First-principles data

bare Ru(0001), surface Ru atom (bonded to 9 Ru, and to O and Ru of the adsorbate; 0.1 Å above the adsorbate-free surface's top heavy atom) beside the adsorbed product of the step RuO4 → RuO3* + O*, coverage 0.99 per nm²; r2SCAN ΔSCF on r2SCAN+rVV10 geometries (remark: its lab check passed, but had no case like this; the product may have lower forms); Ru 3d5/2 binding energy (referenced to the Fermi level, calibrated to one measured line): 280.15 eV; Ru 3d5/2 relative binding energy (substrate line set to zero): 0.16 eV; Ru 3d5/2 initial-state shift vs. the substrate line: 0.17 eV; final-state (screening) contribution to the Ru 3d5/2 binding energy shift from the substrate line: -0.01 eV
bare RuAl(110), surface Ru atom (bonded to 6 Al and 4 Ru, and to Cl of the adsorbate; 0.1 Å above the adsorbate-free surface's top heavy atom; one of 4 alike) beside intact adsorbed ZrCl4, coverage 1.00 per nm²; RPBE ΔSCF on r2SCAN+rVV10 geometries (remark: its lab check passed, but had no case like this; its calibration, in a metal, may not carry over); Ru 3d5/2 binding energy (referenced to the Fermi level, calibrated to one measured line): 278.63 eV